DFT results

Calculations on Mg18Hg17ZnS36 [C2, #5] with r2SCANh yield an E_f of -0.97 eV atom⁻¹.
With r2SCAN+rVV10, we obtain for YZrSn [P4/nmm] an E_f of -0.73 eV atom⁻¹.
With r2SCAN+rVV10, we obtain for BaBe2Si2O7 [Pmn2_1, #31] an E_f of -3.21 eV atom⁻¹.
With r2SCAN+rVV10, we obtain for AlNbCl8 [Cmcm, #63] an E_f of -1.67 eV atom⁻¹.
With HSE, we obtain for CaBiO3 [P2_1/c, #14] an E_f of -1.79 eV atom⁻¹.
Calculations on Nd2MgIr2 [Immm, #71] with r²SCAN yield an E_f of -0.68 eV atom⁻¹.
With r²SCAN, we obtain for AuZnGa [F-43m, #216] an E_f of -0.21 eV atom⁻¹.
With r²SCAN, we obtain for Pb16Zr15WO48 [P1, #1] an E_f of -2.64 eV atom⁻¹.
With r²SCAN, we obtain for Pr3Pt8Pb [R3m, #160] an E_f of -0.95 eV atom⁻¹.
Calculations on Ca2NdNbO6 [Pc, #7] with r²SCAN yield an E_f of -3.35 eV atom⁻¹.
Calculations on GaAl2As3 [Cc] with HSE yield an E_f of -0.56 eV atom⁻¹.
Calculations on Pr2CuAg [P4/mmm, #123] with r²SCAN yield an E_f of -0.18 eV atom⁻¹.
Calculations on ScIn2Sn [P4/mmm, #123] with r²SCAN yield an E_f of -0.34 eV atom⁻¹.
Calculations on Ag8Zn15Ga8SnS32 [I-4, #82] with r2SCANh yield an E_f of -0.80 eV atom⁻¹.
With HSE, we obtain for Ba24W7SeO48 [Fm-3m, #225] an E_f of -2.55 eV atom⁻¹.
With r²SCAN, we obtain for Rb2Al2Sb2O7 [P-3m1] an E_f of -2.33 eV atom⁻¹.
With r2SCAN+U, we obtain for La2FeGaO6 [P21/c] an E_f of -2.94 eV atom⁻¹.
With r²SCAN, we obtain for Ca5Ir [Pnma] an E_f of -0.24 eV atom⁻¹.
With r2SCAN+rVV10, we obtain for VSn2 [Fddd, #70] (spin-unpolarized) an E_f of -0.07 eV atom⁻¹.
Calculations on Al2S3 (aluminum sulfide) [Cc, #9] with r²SCAN yield an E_f of -1.25 eV atom⁻¹. When Al2S3 (P61) is measured, the formation enthalpy is -172.9 kcal/mol, or -1.5 eV/atom (298 K, combustion microbomb calorimetry).
Calculations on Sc8FeCu2 [C2/m, #12] with r2SCAN+rVV10 yield an E_f of -0.10 eV atom⁻¹.
With r²SCAN, we obtain for Li2Mg2Cu [R-3m, #166] an E_f of -0.06 eV atom⁻¹.
With r²SCAN, we obtain for CuZn2GaTe4 [I-4] an E_f of -0.45 eV atom⁻¹.
With r²SCAN, we obtain for thortveitite-type Sc2Ge2O7 [C2/m] an E_f of -2.76 eV atom⁻¹.